According to DFT-r2SCAN, UNiRuSi2 (No. 129) has a ρ of 9.54 g/cc, a cohesive energy of 5.89 eV atom⁻¹ and a density of states at the Fermi energy of 0.568 per eV per atom.